DFT results

With DFT (r2SCAN), we obtain for Ag4In3Sn2 (space group C2/m) a K0 of 58 GPa.